First-principles data

crystal; space group; system; method; remark; result
m-HfO2; -; Pb incorporated on the Hf sublattice, charge -1, spin 1/2, about C1 symmetry, nucleus: O with 2 Hf at 1.99 to 2.08 Å and 1 Pb at 2.18 Å, 2.18 Å from the atom with the most spin; r²SCAN on HSE06 geometries; "this charge is never the stable one; in a test radical the isotropic part was over 25% off the all-electron value"; "isotropic ¹⁷O hyperfine coupling a -64.0 MHz; axial ¹⁷O hyperfine coupling b (A∥ = a + 2b) -15.2 MHz"
monoclinic Ga2O3; -; Mg incorporated on the Ga sublattice next to Cl incorporated on the O sublattice, charge +1, spin 1/2, on the O site with 3 Ga at a mean 1.91 Å and the Ga site with 6 O at a mean 2.00 Å, about C1 symmetry, nucleus: O with 2 Ga at 1.92 to 2.09 Å and 1 Mg at 2.17 Å, with the most spin; r²SCAN on HSE06 geometries; in a test radical the isotropic part was over 25% off the all-electron value; "isotropic ¹⁷O hyperfine coupling a -89.9 MHz; axial ¹⁷O hyperfine coupling b (A∥ = a + 2b) -109 MHz"
alpha-Al2O3; R-3c; Ge on Al's site next to La on Al's site, charge +2, spin 1/2, about C1 symmetry, nucleus: O with 4 Al at 1.84 to 1.98 Å, 2.74 Å from the atom with the most spin; r²SCAN on HSE06 geometries; in a test radical the isotropic part was over 25% off the all-electron value; "isotropic ¹⁷O hyperfine coupling a -5.40 MHz; axial ¹⁷O hyperfine coupling b (A∥ = a + 2b) -5.70 MHz"
ordered Hf0.5Zr0.5O2; Pc; W incorporated on the Hf sublattice next to N incorporated on the O sublattice, polar orthorhombic phase, Hf and Zr in alternate (001) planes, charge 0, spin 1/2, on the O site with 2 Hf and 1 Zr at a mean 2.11 Å, about C1 symmetry, nucleus: O with 1 W at 2.09 Å, 2 Zr at 2.14 to 2.28 Å and 1 Hf at 2.38 Å, 2.09 Å from the atom with the most spin; HSE06; -; "isotropic ¹⁷O hyperfine coupling a -1.26 MHz; axial ¹⁷O hyperfine coupling b (A∥ = a + 2b) -4.19 MHz; quadrupole coupling eQVzz/h of ¹⁷O -2.22 MHz; field-gradient asymmetry η 0.59; net spin on the atom (in its Voronoi cell) 0.031 electrons; net p spin on the atom (in its PAW sphere) 0.008 electrons"
α-quartz SiO2; -; Na interstitial next to Al incorporated on the Si sublattice, charge -1, spin 1/2, about C1 symmetry, nucleus: O with 2 Si at 1.59 to 1.71 Å, 1.71 Å from the atom with the most spin; DD-PBE0 on HSE06 geometries; this charge is never the stable one; "isotropic ¹⁷O hyperfine coupling a -149 MHz; axial ¹⁷O hyperfine coupling b (A∥ = a + 2b) -15.1 MHz; quadrupole coupling eQVzz/h of ¹⁷O -4.39 MHz; net spin on the atom (in its Voronoi cell) 0.117 electrons"
cubic Y2O3; Ia-3; interstitial H next to interstitial H, charge +1, spin 1/2, about C1 symmetry, nucleus: O with 4 Y at 2.26 to 2.33 Å and 1 H at 2.33 Å, 2.33 Å from the atom with the most spin; HSE06; this charge is never the stable one; "isotropic ¹⁷O hyperfine coupling a -25.0 MHz; axial ¹⁷O hyperfine coupling b (A∥ = a + 2b) -16.5 MHz; quadrupole coupling eQVzz/h of ¹⁷O -1.46 MHz; field-gradient asymmetry η 0.55; net spin on the atom (in its Voronoi cell) 0.097 electrons; net s spin on the atom (in its PAW sphere) 0.004 electrons"
monoclinic ZrO2; P21/c; Se on O's site, charge -1, spin 1/2, on the O site with 3 Zr at a mean 2.09 Å, about C1 symmetry, nucleus: O with 4 Zr at 2.14 to 2.22 Å, 2.16 Å from the atom with the most spin; DD-PBE0 on HSE06 geometries; -; "isotropic ¹⁷O hyperfine coupling a 1.74 MHz; axial ¹⁷O hyperfine coupling b (A∥ = a + 2b) -2.69 MHz; quadrupole coupling eQVzz/h of ¹⁷O -0.91 MHz; net spin on the atom (in its Voronoi cell) 0.036 electrons"
MgO; Fm-3m; Rh incorporated on the Mg sublattice, charge +2, spin 1/2, about D4h symmetry, nucleus: O with 6 Mg at 2.05 to 2.13 Å, 4.68 Å from the atom with the most spin, mean of 8 alike; DD-PBE0 on HSE06 geometries; -; "isotropic ¹⁷O hyperfine coupling a -0.26 MHz; axial ¹⁷O hyperfine coupling b (A∥ = a + 2b) -0.33 MHz; quadrupole coupling eQVzz/h of ¹⁷O -0.29 MHz; net spin on the atom (in its Voronoi cell) 0.001 electrons"
zircon-type HfSiO4; -; O vacancy next to Ti incorporated on the Hf sublattice, charge -2, spin 1, about Cs symmetry, nucleus: O with 1 Si at 1.58 Å and 1 Hf at 1.99 Å, 2.89 Å from the atom with the most spin; r²SCAN on HSE06 geometries; in a test radical the isotropic part was over 25% off the all-electron value; "isotropic ¹⁷O hyperfine coupling a -4.54 MHz; axial ¹⁷O hyperfine coupling b (A∥ = a + 2b) -0.93 MHz"
hexagonal La2O3; -; Cr incorporated on the La sublattice, charge -1, spin 2, about C1 symmetry, nucleus: O with 1 Cr at 2.11 Å and 5 La at 2.67 to 2.97 Å, 2.11 Å from the atom with the most spin; PBEsol on HSE06 geometries; -; "isotropic ¹⁷O hyperfine coupling a 0.78 MHz; axial ¹⁷O hyperfine coupling b (A∥ = a + 2b) 1.55 MHz; quadrupole coupling eQVzz/h of ¹⁷O -2.18 MHz; net spin on the atom (in its Voronoi cell) 0.041 electrons"
wurtzite AlN; P63mc; Ga on Al's site next to O on N's site, charge 0, spin 1/2, about Cs symmetry, nucleus: O with 3 Al at 1.81 to 1.83 Å, part of the defect, 2.51 Å from the atom with the most spin; PBEsol on HSE06 geometries; this charge is never the stable one; "isotropic ¹⁷O hyperfine coupling a -181 MHz; axial ¹⁷O hyperfine coupling b (A∥ = a + 2b) -17.0 MHz; quadrupole coupling eQVzz/h of ¹⁷O 2.59 MHz; net spin on the atom (in its Voronoi cell) 0.146 electrons"
rutile GeO2; -; oxygen divacancy, charge +1, spin 1/2, about C2h symmetry, nucleus: O with 3 Ge at 1.88 to 1.93 Å, 1.93 Å from the atom with the most spin, mean of 2 alike; HSE06; -; "isotropic ¹⁷O hyperfine coupling a -3.38 MHz; axial ¹⁷O hyperfine coupling b (A∥ = a + 2b) -0.72 MHz; quadrupole coupling eQVzz/h of ¹⁷O 8.42 MHz; field-gradient asymmetry η 0.04; net spin on the atom (in its Voronoi cell) 0.002 electrons; net p spin on the atom (in its PAW sphere) 0.002 electrons"
rutile SnO2; -; Re incorporated on the Sn sublattice, charge +2, spin 1/2, about D2h symmetry, nucleus: O with 3 Sn at 2.06 to 2.07 Å, 3.61 Å from the atom with the most spin, mean of 4 alike; HSE06; -; "isotropic ¹⁷O hyperfine coupling a -0.98 MHz; axial ¹⁷O hyperfine coupling b (A∥ = a + 2b) -0.30 MHz; quadrupole coupling eQVzz/h of ¹⁷O 6.72 MHz; field-gradient asymmetry η 0.07; net spin on the atom (in its Voronoi cell) 0.001 electrons"
rutile TiO2; P42/mnm; Re on Ti's site, charge 0, spin 3/2, about D2h symmetry, nucleus: O with 3 Ti at 1.92 to 2.00 Å, 4.62 Å from the atom with the most spin, mean of 4 alike; r²SCAN on HSE06 geometries; in a test radical the isotropic part was over 25% off the all-electron value; "isotropic ¹⁷O hyperfine coupling a -0.18 MHz; axial ¹⁷O hyperfine coupling b (A∥ = a + 2b) -0.17 MHz"
c-In2O3; -; F incorporated on the O sublattice next to C incorporated on the O sublattice, charge 0, spin 1/2, about C1 symmetry, nucleus: O with 4 In at 2.14 to 2.33 Å, 2.79 Å from the atom with the most spin; r²SCAN on HSE06 geometries; "this charge is never the stable one; in a test radical the isotropic part was over 25% off the all-electron value"; "isotropic ¹⁷O hyperfine coupling a -45.4 MHz; axial ¹⁷O hyperfine coupling b (A∥ = a + 2b) -16.6 MHz"